DFT results

Crystal & Space group & System & Method & Remark & Result \\
\hline
4H-silicon carbide & P63mc & Ti-F pair (Ti_Si–F_C), most favourable atomic arrangement for each defect charge & HSE & its two charges lie on unlike sites or axes; not checked against measurements & transition level above the valence band top at a hydrostatic volume change of -1.5% (+1/0) 2.048 eV; transition level above the valence band top at a hydrostatic volume change of +1.5% (+1/0) 1.945 eV; transition level above the valence band top at -2% biaxial strain in the (001) plane (+1/0) 1.568 eV; transition level above the valence band top at +2% biaxial strain in the (001) plane (+1/0) 2.175 eV; transition level above the valence band top at -1% strain under uniaxial stress along [100] in the most favourable orientation (+1/0) 1.897 eV; transition level above the valence band top at +1% strain under uniaxial stress along [100] in the most favourable orientation (+1/0) 2.023 eV \\
wurtzite gallium nitride & P63mc & Li-As pair (Li_Ga–As_N), most favourable atomic arrangement for each defect charge & HSE & not checked against measurements & transition level above the valence band top at a hydrostatic volume change of -1.5% (-1/-2) 2.216 eV; transition level above the valence band top at a hydrostatic volume change of +1.5% (-1/-2) 2.128 eV; transition level above the valence band top at -2% biaxial strain in the (001) plane (-1/-2) 2.012 eV; transition level above the valence band top at +2% biaxial strain in the (001) plane (-1/-2) 2.148 eV; transition level above the valence band top at -1% strain under uniaxial stress along [100] in the most favourable orientation (-1/-2) 2.110 eV; transition level above the valence band top at +1% strain under uniaxial stress along [100] in the most favourable orientation (-1/-2) 2.156 eV \\
monoclinic HfO2 & P21/c & Sn on Hf's site next to interstitial Cu, in its lowest form at each charge & HSE & the supercell may bias an open shell's anisotropy; not checked against measurements & transition level above the valence band top at a hydrostatic volume change of -1.5% (+2/+1) 2.459 eV; transition level above the valence band top at a hydrostatic volume change of +1.5% (+2/+1) 2.464 eV; transition level above the valence band top at -2% biaxial strain in the (001) plane (+2/+1) 2.388 eV; transition level above the valence band top at +2% biaxial strain in the (001) plane (+2/+1) 2.531 eV; transition level above the valence band top at -1% strain under uniaxial stress along [100] (+2/+1) 2.444 eV; transition level above the valence band top at +1% strain under uniaxial stress along [100] (+2/+1) 2.479 eV \\
ordered Hf0.5Zr0.5O2 & Pc & Sr-La pair (Sr_Hf–La_Zr), atomically ordered alloy, global-minimum geometry for each charge state q & HSE & the pair may not be bound; its two charges lie on unlike sites or axes; not checked against measurements & transition level above the valence band top at a hydrostatic volume change of -1.5% (-1/-3) 1.483 eV; transition level above the valence band top at a hydrostatic volume change of +1.5% (-1/-3) 1.448 eV; transition level above the valence band top at -2% biaxial strain in the (001) plane (-1/-3) 1.486 eV; transition level above the valence band top at +2% biaxial strain in the (001) plane (-1/-3) 1.437 eV; transition level above the valence band top at -1% strain under uniaxial stress along [100] (-1/-3) 1.469 eV; transition level above the valence band top at +1% strain under uniaxial stress along [100] (-1/-3) 1.459 eV \\
α-Al2O3 & R-3c & Y on Al's site next to a vacancy of O, in its lowest form at each charge & HSE & the supercell may bias an open shell's anisotropy; not checked against measurements & transition level above the valence band top at a hydrostatic volume change of -1.5% (+1/0) 4.296 eV; transition level above the valence band top at a hydrostatic volume change of +1.5% (+1/0) 4.301 eV; transition level above the valence band top at -2% biaxial strain in the (001) plane (+1/0) 4.265 eV; transition level above the valence band top at +2% biaxial strain in the (001) plane (+1/0) 4.148 eV; transition level above the valence band top at -1% strain under uniaxial stress along [100] in the most favourable orientation (+1/0) 4.305 eV; transition level above the valence band top at +1% strain under uniaxial stress along [100] in the most favourable orientation (+1/0) 4.281 eV \\